| Compound | Symmetry | System | Theory | Configuration coordinate displacement ΔQ for the 0/-1 transition [amu^½ Å] | ΔR$_{max}$ between charge states 0 and -1 [Å] |
|---|---|---|---|---|---|
| HfZrO4 | Pc | Si on Hf's site, net spin 0 μB at charge 0 and 1 μB at charge -1, in a metastable form at charge 0 | r2SCAN | 4.85 | 0.45 |